Simulation summary

crystal  case  method  μ [D]
gaseous AlMe(iPr)  name: isopropyl(methyl)aluminium  ωB97M-V without VV10//ωB97X-D3(BJ)  0.33